Formula; System; Theory; Remark; Thermochemical threshold energy at 0 K [eV]
gas-phase dissociative ionization e⁻ + CoMe(CO) → Co(CO) + CH3⁺ + 2 e⁻; -; B2GP-PLYP-D3(BJ)//ωB97X-D3(BJ); not checked against measurements; 12.79
the gas-phase dissociative electron attachment e⁻ + AuBr → Au + Br⁻; -; CCSD(T)//ωB97X-D3(BJ); not checked against measurements; -0.69
gas-phase DEA reaction GeH2Br + e⁻ → GeHBr + H⁻; -; r²SCAN-D4//ωB97X-D3(BJ); not checked against measurements; 1.36
F⁺ fragment ion production via e⁻ + SiF3(SH) → SiF2(SH) + F⁺ + 2e⁻ in the gas phase; -; ωB97M-V//ωB97X-D3(BJ); not checked against measurements; 24.30
gas-phase dissociative electron attachment e⁻ + GaMe2(NMe2) → GaMe(NMe2) + CH3⁻; -; PBE0-D3(BJ)//ωB97X-D3(BJ); not checked against measurements; 3.25
the gas-phase dissociative ionization e⁻ + SnHMe3 → SnHMe2⁺ + CH3 + 2 e⁻; -; B2GP-PLYP-D3(BJ)//ωB97X-D3(BJ); not checked against measurements; 9.54
the gas-phase ion-pair formation e⁻ + TaCl3(OMe) → TaCl2(OMe)⁺ + Cl⁻ + e⁻; -; ωB97M-V//ωB97X-D3(BJ); not checked against measurements; 7.61
electron-impact fragmentation of Ru(CO)2(PH3) gas into the anion Ru(CO)(PH3)⁻ and the cation CO⁺; -; CCSD(T)//ωB97X-D3(BJ); not checked against measurements; 14.83
the gas-phase dissociative ionization e⁻ + PtH2 → PtH + H⁺ + 2 e⁻; -; CCSD(T)//ωB97X-D3(BJ); "not checked against measurements; includes a large, rough spin-orbit shift"; 16.73
F⁺ fragment ion production via e⁻ + NbFCl3 → NbCl3 + F⁺ + 2e⁻ in the gas phase; -; B2GP-PLYP-D3(BJ)//ωB97X-D3(BJ); not checked against measurements; 22.96
polar dissociation of an isolated Ni(CO)(PF3) molecule to Ni(CO)⁺ and PF3⁻ by electron impact; -; PBE0-D3(BJ)//ωB97X-D3(BJ); "not checked against measurements; the double hybrid and the other functionals disagree"; 9.18
the gas-phase ion-pair formation e⁻ + Ni(CO)3(py) → Ni(CO)3⁻ + pyridine⁺ + e⁻; py: pyridine; ωB97M-V//ωB97X-D3(BJ); "not checked against measurements; the double hybrid and the other functionals disagree"; 8.88
Cl⁺ fragment ion production via e⁻ + Hf(GeH3)Cl3 → Hf(GeH3)Cl2 + Cl⁺ + 2e⁻ in the gas phase; -; B2GP-PLYP-D3(BJ)//ωB97X-D3(BJ); not checked against measurements; 18.35
the gas-phase dissociative electron attachment e⁻ + CoOF → CoF + O⁻; -; r²SCAN-D4//ωB97X-D3(BJ); "not checked against measurements; a ground state's spin is unsure"; 3.52
gas-phase EI fragmentation pathway RhCl2(OH) + e⁻ → [RhCl2]⁺ + OH + 2e⁻; -; r²SCAN-D4//ωB97X-D3(BJ); "not checked against measurements; a ground state's spin is unsure"; 12.11
gas-phase dissociative ionization e⁻ + GaMe2Cl → GaMeCl⁺ + CH3 + 2 e⁻; -; r²SCAN-D4//ωB97X-D3(BJ); not checked against measurements; 10.03
gas-phase dissociative ionization e⁻ + ScH(vinyl)2 → ScH(vinyl) + C2H3⁺ + 2 e⁻; -; B2GP-PLYP-D3(BJ)//ωB97X-D3(BJ); not checked against measurements; 12.18
the gas-phase dissociative electron attachment e⁻ + BFCl → BCl⁻ + F; -; B2GP-PLYP-D3(BJ)//ωB97X-D3(BJ); not checked against measurements; 5.54
gas-phase dissociative electron attachment e⁻ + SnH2(NMe2) → SnH(NMe2)⁻ + H; -; ωB97M-V//ωB97X-D3(BJ); not checked against measurements; 0.89
the gas-phase dissociative ionization e⁻ + CS → C⁺ + S + 2 e⁻; -; ωB97M-V//ωB97X-D3(BJ); not checked against measurements; 18.65
gas-phase DEA reaction POI2 + e⁻ → POI + I⁻; -; CCSD(T)//ωB97X-D3(BJ); not checked against measurements; -2.44
gas-phase DEA reaction IrOCl2 + e⁻ → IrCl2 + O⁻; -; PBE0-D3(BJ)//ωB97X-D3(BJ); not checked against measurements; 2.86
gas-phase dissociative ionization e⁻ + AlH3(NEtMe2) → AlH3⁺ + NEtMe2 + 2 e⁻; -; PBE0-D3(BJ)//ωB97X-D3(BJ); not checked against measurements; 11.57
gas-phase ion-pair formation e⁻ + AsH2(SMe) → AsH2⁺ + SMe⁻ + e⁻; -; PBE0-D3(BJ)//ωB97X-D3(BJ); not checked against measurements; 10.24